First-principles data

amorphous Ta₂Zr₂O₉ gate dielectric on 4H-SiC by r²SCAN with hybrid band edges (remark: a learned potential made the glass) -> valence band lineup (4H-SiC measured from Ta₂Zr₂O₉) 2.094 eV
amorphous Al₀.₅Si₀.₅O₀.₇N₀.₇ gate dielectric on GaN by r²SCAN with hybrid band edges (remark: a learned potential made the glass) -> valence band lineup (GaN measured from Al₀.₅Si₀.₅O₀.₇N₀.₇) 0.076 eV